the second transition state in the aqueous cleavage of the Zn-O bond of Zn(OH)(H2O)2-OGa(OH)2(H2O) (a cluster model of an oxide of In, Ga, Zn or Sn, such as IGZO or ITO) by HF2⁻ (3 further explicit waters, etchant at 1 mol/L, a path on which the metal first binds the new group; at this point: Zn-F forms) was studied in ωB97M-V/SMD//B3LYP-D4, where its Wiberg bond index of the Zn–O bond to the leaving group equals 0.14 and its Wiberg bond index of the forming Zn–F bond equals 0.04.